{"compound": "orthorhombic TlVF₈", "space_group": "Amm2, #38", "system": "+1% strain applied along the [001] axis", "method": "WC", "mean electron mass [electron masses]": 0.49}
{"compound": "monoclinic C₂₂H₁₄N₂", "space_group": "P2₁/c, #14", "system": "at 2 GPa", "method": "r2SCAN+D3(BJ)", "remark": "doubtful: the result may have an error that comes from the set-up or the analysis", "mean electron mass [electron masses]": 1.26}
{"compound": "tetragonal GeCl₄", "space_group": "I4̄2m, #121", "system": "at 6 GPa", "method": "LDA", "remark": "doubtful", "mean electron mass [electron masses]": 0.55}
{"compound": "O1-NiO₂", "system": "+1.5% strain applied along the [0001] axis", "method": "mTASK", "mean electron mass [electron masses]": 1.12}
{"compound": "monoclinic SrPbSCl₂", "space_group": "P2/m, #10", "method": "rVV10", "mean electron mass [electron masses]": 0.55}
{"compound": "CdCr2SnO6", "space_group": "R3", "method": "PBEsol", "mean electron mass [electron masses]": 0.45}
{"compound": "orthorhombic Cs₂Na₂HfTe₄", "space_group": "C222, #21", "method": "AM05", "mean electron mass [electron masses]": 1.10}
{"compound": "triclinic C₁₀H₈Cl₂CuI₂N₂", "space_group": "P1̄, #2", "system": "+1% strain applied along the [100] axis", "method": "HSEsol", "remark": "doubtful", "mean electron mass [electron masses]": 2.91}
{"compound": "cubic IrBiS", "space_group": "P2₁3, #198", "system": "-3.6% strain along the [001] axis, no transverse cell relaxation", "method": "r2SCAN+D3(BJ)+SOC", "mean electron mass [electron masses]": 0.39}
{"compound": "zinc-blende BeS", "space_group": "F4̄3m, #216", "system": "under biaxial strain of -1% in the (001) plane", "method": "LDA (VWN)", "mean electron mass [electron masses]": 0.36}
{"compound": "rhombohedral NiAg₂Mn₂O₆", "space_group": "R3, #146", "method": "r²SCAN", "mean electron mass [electron masses]": 1.17}
{"compound": "triclinic C₄H₄TlI₃N₂", "space_group": "P1̄, #2", "system": "+1.5% strain along the [010] axis, no transverse cell relaxation", "method": "HSE06+D3(BJ)", "remark": "doubtful", "mean electron mass [electron masses]": 1.93}